Formula, System, Functional, min. Ir-Ir bond distance [Å], Largest bond length d(Ir–Ir) [Å], Ir–O bond length to the adsorbate [Å]
bare Ir(111), "surface Ir atom (bonded to 9 Ir, and to O of the adsorbate; 0.1 Å above the adsorbate-free surface's top heavy atom) beside intact adsorbed acetic acid, coverage 0.98 per nm²", r²SCAN+rVV10, 2.71, 2.74, 2.14